Calculated properties

Ru₂Ba₅O₉Cl₂ in P6₃/mmc, No. 194 by r²SCAN => mean net atomic charge of Ba from Bader analysis 1.61 e, mean net atomic charge of Ru from Bader analysis 2.04 e, mean net atomic charge of O from Bader analysis -1.16 e, mean net atomic charge of Cl from Bader analysis -0.84 e
NbTa₂Se₂S₄ in Cm, No. 8 by r2SCAN+rVV10 => mean net atomic charge of Ta from Bader analysis 1.81 e, mean net atomic charge of Nb from Bader analysis 1.63 e, mean net atomic charge of Se from Bader analysis -0.75 e, mean net atomic charge of S from Bader analysis -0.94 e
C₈H₁₃NO₃S in P2₁, No. 4 by r2SCAN+rVV10 => mean net atomic charge of C from Bader analysis 0.14 e, mean net atomic charge of H from Bader analysis 0.03 e, mean net atomic charge of O from Bader analysis -1.33 e, mean net atomic charge of N from Bader analysis -1.35 e, mean net atomic charge of S from Bader analysis 3.77 e
Zn₂BaP₂ in Pnma, No. 62 by r²SCAN => mean net atomic charge of Ba from Bader analysis 1.36 e, mean net atomic charge of Zn from Bader analysis 0.55 e, mean net atomic charge of P from Bader analysis -1.23 e
BaAl2Te4 in I422 by r2SCAN+rVV10 => mean net atomic charge of Ba from Bader analysis 1.46 e, mean net atomic charge of Al from Bader analysis 2.00 e, mean net atomic charge of Te from Bader analysis -1.36 e
Ba3Mg2Sn9 in Immm by r²SCAN => mean net atomic charge of Ba from Bader analysis 1.24 e, mean net atomic charge of Mg from Bader analysis 1.46 e, mean net atomic charge of Sn from Bader analysis -0.74 e
Ru₂UGd in P4/mmm, No. 123 by r²SCAN => mean net atomic charge of Gd from Bader analysis 1.32 e, mean net atomic charge of U from Bader analysis 1.06 e, mean net atomic charge of Ru from Bader analysis -1.19 e
PuCu₂Na₂S₄ in C2/m, No. 12 by r²SCAN => mean net atomic charge of Na from Bader analysis 0.88 e, mean net atomic charge of Cu from Bader analysis 0.46 e, mean net atomic charge of Pu from Bader analysis 1.86 e, mean net atomic charge of S from Bader analysis -1.13 e
TiAgS₂ in P6₃/mmc, No. 194 by r²SCAN => mean net atomic charge of Ag from Bader analysis 0.31 e, mean net atomic charge of Ti from Bader analysis 1.75 e, mean net atomic charge of S from Bader analysis -1.03 e
Pt₂RhMgB in P4/mmm, No. 123 by r²SCAN => mean net atomic charge of Mg from Bader analysis 1.65 e, mean net atomic charge of Rh from Bader analysis -0.38 e, mean net atomic charge of Pt from Bader analysis -0.74 e, mean net atomic charge of B from Bader analysis 0.21 e
C₄H₁₂AuN in P4/nmm, No. 129 by r2SCAN+rVV10 => mean net atomic charge of N from Bader analysis -1.06 e, mean net atomic charge of H from Bader analysis 0.07 e, mean net atomic charge of Au from Bader analysis -0.69 e, mean net atomic charge of C from Bader analysis 0.21 e
Ga₂AgSc₆ in P4₂/mnm, No. 136 by r²SCAN => mean net atomic charge of Sc from Bader analysis 1.05 e, mean net atomic charge of Ag from Bader analysis -1.71 e, mean net atomic charge of Ga from Bader analysis -2.18 e
MnSrKI₅ in C2/c, No. 15 by r2SCAN+U+rVV10 => mean net atomic charge of K from Bader analysis 0.86 e, mean net atomic charge of Sr from Bader analysis 1.55 e, mean net atomic charge of Mn from Bader analysis 1.18 e, mean net atomic charge of I from Bader analysis -0.72 e
Sc2MgHg in Fm-3m by r²SCAN => mean net atomic charge of Sc from Bader analysis 1.32 e, mean net atomic charge of Mg from Bader analysis 0.38 e, mean net atomic charge of Hg from Bader analysis -3.01 e
Sn₃PoSe₈ in R3̄m, No. 166 by r2SCAN+rVV10 => mean net atomic charge of Sn from Bader analysis 1.36 e, mean net atomic charge of Po from Bader analysis 1.16 e, mean net atomic charge of Se from Bader analysis -0.65 e
PbBaP₂O₇ in Pnma, No. 62 by r²SCAN => mean net atomic charge of Ba from Bader analysis 1.71 e, mean net atomic charge of Pb from Bader analysis 1.54 e, mean net atomic charge of P from Bader analysis 3.86 e, mean net atomic charge of O from Bader analysis -1.57 e